First-principles data

crystal, symmetry, case, theory, EA [eV]
Zn2HfO4, C2/m, "(20-1) surface, ending in O over Zn, from the bulk band edges", r2SCAN, 4.0
(10-3)-oriented VS3 surface, No. 11, "top layer S (out of VS), then S, S, V (out of VS) and VS, from the bulk band edges", HSE06, 4.3
(10-1)-oriented Ru2Ca4O9 surface, No. 14, "top layer CaO0.5 (out of Ca3O), then half a layer of O, 3 O, CaRu2, 3 O, O and Ca3O, from the bulk band edges", r2SCAN, 3.1
C18H32MnN2O8P2, P-1, "(001) surface, ending in H (out of HPO) over N (out of H2N), C, H (out of C3H3), C, CH, C, C and 2 H, from the bulk band edges", HSE06, 3.2
(10-1)-oriented IrCuF6 surface, No. 2, "top layer half a layer of F, then 2 F, CuIr, 2 F, 2 F, 2 F, CuIr, 2 F, 2 F, 2 F, CuIr, 2 F and 2 F, from the bulk band edges", r2SCAN, 7.1
CaY2Se2S2, P2/m, "(111) surface, ending in S over CaY2Se2, from the bulk band edges", HSE06, 3.4
(01-15)-oriented V2CaBa2O8 surface, No. 166, "top layer O, then 2 O, O and Ba2CaV2, from the bulk band edges", HSE06, 2.0
C8H14N2O9Sr, C2/c, "(100) surface, ending in half a plane of SrO over H, from the bulk band edges", HSE06, -0.1